First-principles data

Within GGA-PBEsol, Ga3Ru7 [C2/m] is found to have an average of the 14 shortest interatomic distances from the Ru site of 2.775 Å.